Calculated properties

LAK on r2SCAN geometries run on amorphous InGaZnO4, Ga atom (bonded to 4 O; 3.50 Å from the defect) at interstitial H (charge -1; as a hydroxyl; nearest metals Zn at 2.3 Å, Zn at 2.5 Å, Ga at 2.6 Å, Zn at 2.6 Å and Ga at 2.7 Å) (remark: such values missed their lab check; a learned potential made the glass; metals trap two of the electrons, and in HSE06 such forms are almost never as stable as charge +1) finished: quadrupole coupling C_Q of ⁷¹Ga = -19.0 MHz
transition-state theory on r2SCAN+rVV10 run on a-Si₃N₄ with 4.3 NH₂/nm² and 4.3 NH/nm², reaction N-H* + SiPh(OMe)3 → N-SiPh(OMe)2* + MeOH (SiPh(OMe)3 = trimethoxy(phenyl)silane), 1.16 nm² cell, gas at 10 Pa (remark: this method missed its lab check on sticking probabilities; its edge-sharing tetrahedra may be unusually reactive; one patch of a glass that a learned potential made; the adsorbed and transition states count from slightly different forms of the surface; the slab has a lower form) finished: Arrhenius activation energy of the reaction from the adsorbed state (250 °C) = 1.19 eV, log10 of the prefactor of the reaction from the adsorbed state in s⁻¹ (250 °C) = 10.9, log10 of the rate constant of the reaction from the adsorbed state in s⁻¹ (250 °C) = -0.6
RPBE-D3//r2SCAN+rVV10 run on Hf(NEt2)4 adsorbed on Si0.5Ge0.5(100)-(2×1), with one H on each dimer atom, coverage 0.41 per nm², intact (remark: not checked against measurements; one random arrangement of the alloy) finished: adsorption energy (negative if bound) = -0.71 eV
ωB97M-V//ωB97X-D3(BJ) run on ReO₃⁺ + OH⁻ channel in the electron-impact ion-pair dissociation of gas-phase ReO₃(OH) (remark: not checked against measurements; unsure, as CCSD(T) disagrees) finished: thermochemical threshold energy at 0 K = 13.55 eV